Computed values

c-elemental silicon, N_i, spin magnetic moments of 1 and 0 μB in charge states 0 and -1, respectively, metastable in charge state -1 / HISS (remark: such values missed their lab check) / 0 K emission peak width (FWHM) for capture of a VBM hole by the -1 charge state: 0.18 eV
alpha-quartz SiO2 in P3221, C on O's site, net spin 0 μB at charge +2 and 1 μB at charge +1 / hybrid DFT (HSE06) (remark: one charge is never the lowest (negative U); such values missed their lab check) / photoluminescence linewidth at 0 K for recombination of a conduction-band electron with the defect in charge state +2: 0.79 eV
monoclinic gallium sesquioxide, Te_O, O site with Ga coordination number 3 and average bond distance 1.91 Å, supercell moment 1 μB for charge +1, 0 μB for charge 0 / DD-r2SCAN (remark: one charge is never the lowest (negative U); such values missed their lab check) / photoluminescence linewidth at 0 K for recombination of a conduction-band electron with the defect in charge state +1: 0.48 eV
4H-SiC in P63mc, interstitial Ta, net spin 0 μB at charge +3 and 1 μB at charge +2 / DFT (r2SCAN) (remark: such values missed their lab check) / photoluminescence linewidth at 0 K for recombination of a conduction-band electron with the defect in charge state +3: 0.34 eV
monoclinic zirconium(IV) oxide in P2_1/c, Te_O, O site with Zr coordination number 4 and average bond distance 2.21 Å, supercell moment 0 μB for charge +4, 1 μB for charge +3 / HISS (remark: it has rearranged away from the named sites; one charge is never the lowest (negative U); an unsure charge correction; the host also self-traps holes; such values missed their lab check) / 0 K emission peak width (FWHM) for capture of a VBM hole by the +3 charge state: 0.58 eV
monoclinic hafnium(IV) oxide, Hf_i, spin magnetic moments of 1 and 0 μB in charge states +3 and +2, respectively / hybrid DFT (HSE06) (remark: such values missed their lab check) / photoluminescence linewidth at 0 K for recombination of a conduction-band electron with the defect in charge state +3: 0.42 eV
wurtzite gallium mononitride in P6_3mc, (F_N–Vac_Ga) defect complex, spin magnetic moments of 2 and 1 μB in charge states +1 and 0, respectively / DFT (r2SCAN) (remark: the spin is unsure; such values missed their lab check) / photoluminescence linewidth at 0 K for recombination of a conduction-band electron with the defect in charge state +1: 0.31 eV
zinc-blende SiGe in F-43m, Sb on Si's site next to interstitial H, an ordered alloy, net spin 0 μB at charge +2 and 1 μB at charge +1, in a metastable form at charge +1 / DD-r2SCAN (remark: one charge is never the lowest (negative U); the pair isn't bound at some charges; such values missed their lab check) / photoluminescence linewidth at 0 K for recombination of a conduction-band electron with the defect in charge state +2: 0.09 eV / 0 K emission peak width (FWHM) for capture of a VBM hole by the +1 charge state: 0.09 eV